Simulation summary

When a nitrogen–carbon defect pair (N_C–C_Si) in 4H-SiC (4H polytype, charge 0, spin 1/2, on the hexagonal site of C and the quasi-cubic site of Si, about Cs symmetry, nucleus: Si with 4 C at 1.87 to 1.90 Å, 2.66 Å from the atom with the most spin, mean of 2 alike) is calculated with r²SCAN on HSE06 geometries (remark: the isotropic part lacks core polarization), the ²⁹Si isotropic hyperfine coupling constant is -72.2 MHz and the anisotropic ²⁹Si hyperfine constant b (A∥ = a + 2b) is -3.89 MHz.